With DFT-PBEsol, we obtain for substitutional lithium on the zinc site in orthorhombic Mg5Ag2Zn (Pbam) (1-in-4 replacement) a substitution energy of -0.04 eV.

With DFT-PBEsol, we obtain for Se substituting for P in Ca5SbP2 (Fmmm) (1 in 8) a substitution energy of -0.88 eV.

Calculations on Ge substituting for Ta in Ta2Co (I4/mcm) (1 in 16) with DFT-r2SCAN yield a substitution energy of 0.57 eV.

With DFT-r2SCAN, we obtain for substitutional bismuth on the tin site (site 2 of 2) in monoclinic MgSn4Se5 (C2/m) (1-in-12 replacement) (remark: doubtful: a reported test of magnetic order or of stability may not show what is said of it) a substitution energy of 0.74 eV.

Calculations on substitutional silver on the molybdenum site in Chevrel-phase Mo3Se4 (1-in-12 replacement) with DFT-HSE06 yield a substitution energy of 1.85 eV.

Calculations on substitutional selenium on the sulfur site (site 2 of 2) in triclinic Ag2ZnSnS3Te (P1) (1-in-15 replacement) with DFT-PBEsol yield a substitution energy of 0.15 eV.

Calculations on substitutional niobium on the zirconium site in orthorhombic Hf2ZrIrAu2Al3 (Amm2) (1-in-4 replacement) with DFT-r2SCAN yield a substitution energy of 1.21 eV.

Calculations on substitutional lithium on the zinc site in orthorhombic ZrZnInAl (Pmmm) (1-in-8 replacement) with DFT-r2SCAN yield a substitution energy of -0.07 eV.

With DFT-r2SCAN, we obtain for Be substituting for Zn in ZnTe (F-43m) (1 in 16) a substitution energy of 0.29 eV.

Calculations on substitutional titanium on the germanium site in A15 niobium-germanium (Pm-3n) (1-in-8 replacement) with rev-vdW-DF2 (remark: doubtful: it includes the strain energy of another functional's geometry) yield a substitution energy of 0.37 eV.

Calculations on substitutional zirconium on the titanium site (13-fold site) in tetragonal Ti4MnCu (P4/mmm) (1-in-16 replacement) with r2SCAN+SOC yield a substitution energy of 0.49 eV.

With DFT-HSE06, we obtain for substitutional thallium on the indium site in rhombohedral Ir3InB (R-3m) (1-in-7 replacement) (remark: doubtful: it includes the strain energy of another functional's geometry) a substitution energy of 1.49 eV.